Calculated properties

Crystal & System & Functional & on-site force constant of O along the softest direction [eV/Å²] & on-site IFC of O (intermediate axis) [eV/Å²] & Largest eigenvalue of the on-site force-constant matrix of O [eV/Å²] \\
\hline
hexagonal gallium nitride & N-site O (O_N), in the q = +1 charge state & DFT-HSE06 & 10.9 & 11.2 & 11.2 \\
zinc-blende aluminum phosphide & P-site O (O_P), charge state +1, O relaxed off-center & DFT-HSE06 & 5.9 & 11.3 & 11.3 \\